r²SCANh predicts that chalcopyrite GeP₂Zn has a calculated bandgap energy of 1.92 eV. Experiment gives GeP2Zn (I-42d) a band gap of 2.2 eV (chalcopyrite, 0 K, direct).

r²SCAN+rVV10 predicts that AlCuSeTe [#9] has a bulk modulus K of 66 GPa.

r²SCAN+rVV10 gives a BiSc₂Te(100) slab [#57] a γ_surf of 0.94 J/m2.

band alignment in G0W0 (on r²SCAN's bands) predicts that a GeO₄Ti(010) slab [#65] (against: TiO2) has an ionization energy (G0W0) of 9.15 eV, an electron affinity χ at the G_0W_0 level of 5.94 eV, a G0W0 conduction band offset relative to rutile TiO₂ of -1.15 eV, a hole barrier height Φh from rutile-phase TiO₂ (G0W0) of 0.97 eV and a minimum band offset relative to rutile TiO₂ (G0W0) of -1.15 eV.

r2SCAN meta-GGA predicts that AgZnInSe3 [Cm] has a calculated bandgap energy of 0.36 eV.

r²SCAN+rVV10 predicts that CaCo₂Si₃ [#139] has a net magnetic moment μ of 0.00 Bohr magnetons per atom.

r²SCAN+rVV10 predicts that InSn4Te5 [R-3m] has a bulk modulus K of 47 GPa.

the study of doping limits (r²SCAN, against HSE06's band edges) gives Ca₉O₂Sn₃ [#164] an n-type doping limit (E_CBM − EF) of -0.28 eV and a p-type doping limit relative to the valence band maximum of -0.42 eV.